Simulation summary

- protonolysis channel of the gas-phase MoF5 + HN(CH3)2 reaction leading to Mo(N(CH3)2)F4 + HF: ωB97X-D3(BJ) Mo-F distance (reacting bond in the first reactant) 1.81 Å, Mo-F Mayer bond order (reacting bond in the first reactant) 0.96, Hirshfeld charge on the Mo in the first reactant 1.08 e, H-N distance (reacting bond in the second reactant) 1.01 Å, H-N Mayer bond order (reacting bond in the second reactant) 0.98